Computed values

Task: estimate the DFT (r2SCAN) result for Ag$_4$AsHg$_4$O$_{16}$V$_3$ (Cmc2$_1$).
Answer: bulk elastic modulus 46 GPa

Task: estimate the hybrid DFT (HSE06) result for Cu$_2$S$_6$SiZn$_3$ (C2).
Answer: computed band gap 2.60 eV

Q: What does DFT (PBEsol) give for Mg$_2$Mo$_3$N$_8$Ta$_2$ (111) (Cmc2$_1$) (remark: may be polar)?
A: The E$_{surf}$ is 2.56 J m-2.

Task: estimate the HSEsol result for Mg4Zn2As3N9 (Cmc21).
Answer: computed minimum direct band gap 3.93 eV, computed E$_g$^SOC 3.79 eV, crystal density 4.62 g/cm³ and energy above the lowest-energy combination of other phases 1 meV atom⁻¹

Q: What does DFT (r2SCAN) give for Mg$_3$N$_6$W$_2$ (C2/m)?
A: The magnetization M is 0.00 μB per atom.

Q: What does r2SCAN+rVV10 give for Ba$_3$F$_3$KO$_8$Zr$_3$ (P4/nmm) (without spin polarization)?
A: The crystal density is 5.52 g/cm³ and the E$_{coh}$ is 6.49 eV/atom.

Q: What does DFT (r2SCAN) give for CoMnNaO$_4$ (Pmmn)?
A: The crystal density is 4.37 g/cm³, the energy above the lowest-energy combination of other phases is -20 meV atom⁻¹ and the E$_{coh}$ is 4.76 eV/atom.

Task: estimate the DFT (r2SCAN) result for Al$_3$FeTa$_2$ (P6$_3$/mmc).
Answer: maximum atomic magnetic moment μ$_{max}$ 2.19 μB, J$_s$ 0.00 T, absolute spin polarisation at the Fermi level 0.00 % and FM stabilisation energy against the most favourable competing order -45 meV per magnetic atom